Simulation summary

r2SCAN predicts that Ni$_{6}$Pt$_{3}$FeMn$_{2}$ [P4/mmm] has an electronic density of states near the Fermi level (within about 0.4 eV) of 0.538 states/eV per atom, a spin polarisation near the Fermi level of -35.19 % and a largest on-site spin moment of 3.732 μB.
PBEsol gives Mo$_{2}$V$_{3}$ZrN$_{6}$ [P3m1] an elastic stiffness coefficient c$_{33}$ of 746.4 GPa, an elastic stiffness coefficient c$_{44}$ of 249.1 GPa and a Poisson's ratio (Voigt–Reuss–Hill average) of 0.231.
r2SCAN+D3(BJ) gives Nb2WTiC4 [R3m] an electronic density of states near the Fermi level (within about 0.2 eV) of 0.339 states/eV per atom.
HSE06 gives BiHf$_{2}$Sc$_{2}$As [Imma] a calculated E$_{g}$ of 0.0 eV.
PBEsol gives InGaSbAlAs$_{4}$ [I$\bar{4}$] (remark: doubtful: the cell and its end members may not have kept one structure) an energy relative to the composition-weighted average of InGa$_{2}$AlAs$_{4}$ and InSb$_{2}$AlAs$_{4}$ in their I$\bar{4}$ forms of 39.98 meV/atom.
PBEsol predicts that a (11$\bar{2}$0) slab of GaNiPtSc [P$\bar{6}$m2] (thickness t = 10.4 Å) has a calculated E$_{g}$ of 0.0 eV.
vdW-DF2 predicts that the (100) surface of NbWMo3 [I4mm] (11.1 Å film) has a calculated E$_{g}$ of 0.0 eV.
EV93 gives an As dopant on a Sb site (5-fold site) in a sheet of InSb$_{2}$S$_{4}$F (1 in every 8 substituted) (remark: doubtful) an electron affinity (EA) of 3.6 eV.